Computed values

When a 2D sheet of chromium silicon telluride (space group R-3) (1-layer slab) is calculated with rev-vdW-DF2, the magnetization M is 0.60 μ_B/atom. When a neutral aluminum antisite on the calcium site (Al(Ca)) in CaAl2Si2 (calcium aluminum silicide) (space group P-3m1) (+1% biaxial strain in the (0001) plane, 30-atom supercell) is calculated with GGA-PBE, the average outward displacement of the defect's nearest neighbors is -0.142 Å and the maximum change in position of a host atom is 0.144 Å. We ran GGA-PBE on titanium monosilicide(0 1 0) (space group Cmmm) (film thickness 6.2 Å) and found that its density of electronic states g(E) within roughly 0.2 eV on either side of the Fermi level is 0.732 states/eV per atom. We ran AM05 on the (001) surface of FeGa3 (space group P42/mnm) (6.6 Å film) (remark: doubtful: it includes the strain energy of another functional's geometry) and found that its surface formation energy is 1.94 J/m2. When the neutral oxygen vacancy (V(O)) (next to 2 Zr) in PZT 50/50 (space group Cm) (vs. pure elements, 30 atoms/cell) is calculated with GGA-PBEsol, the E_form is 5.15 eV. When palladium disulfide(1 0 0) (space group Pbca) (film thickness 8.3 Å) is calculated with WC, the E_vac − EF is 5.25 eV. When a neutral Sb interstitial in GaAl5Sb6 (space group P3m1) (36-atom cell) is calculated with SCAN (remark: doubtful: the moment doesn't fit the electron count, so bands are partly filled on this k-mesh), the M_tot per cell is 0.554 μ_B and the maximum spin magnetic moment on a single atom is 0.083 μ_B. We ran r²SCAN+rVV10 on the neutral cadmium vacancy (V(Cd)) in CdMgSSe (space group P3m1) (36-atom host supercell) (remark: doubtful: the moment doesn't fit the electron count, so bands are partly filled on this k-mesh) and found that its M_tot per cell is 0.999 μ_B and its maximum spin magnetic moment on a single atom is 0.151 μ_B. We ran r²SCAN on CoAuSi2 (cobalt gold silicide) (space group Pmn2_1) and found that its density of electronic states g(E) within roughly 0.2 eV on either side of the Fermi level is 0.322 states/eV per atom. We ran rev-vdW-DF2 on a 2D sheet of LiSbO2 (space group P4mm) (number of layers: 2) and found that its E_vac − E_VBM is 4.87 eV. When the (001) surface of NiNbO4 (space group P2/c) (9.9 Å film) is calculated with r²SCAN+rVV10, the E_vac − E_VBM is 7.58 eV. When the (1 0 0) surface of La2NiS4 (lanthanum nickel sulfide) (space group I4/mmm) (film thickness 7.0 Å) is calculated with GGA-PBE, the E_vac − EF is 4.93 eV. We ran PBE0@PBE on a 2D sheet of BiSbTe3 (space group P2/m) (1-layer slab) and found that its E_vac − E_VBM is 5.60 eV. When the (10-11) surface of Ni3S2 (space group R32) (4.1 Å film) is calculated with GGA-PBE, the mean distance to the closest neighbouring atom is 2.214 Å, the distance between the top and bottom atomic planes of the slab is 2.079 Å and the shortest nearest-neighbor distance is 2.202 Å. When lithium oxide(1 1 1) (space group Fm-3m) (film thickness 10.6 Å) is calculated with PBE+D3(BJ), the surface formation energy is 1.04 J/m2. We ran PET-OMAD-S (machine-learned potential) on Al6P2Sb3As (space group Cm) and found that its ΔHf is -0.28 eV atom⁻¹.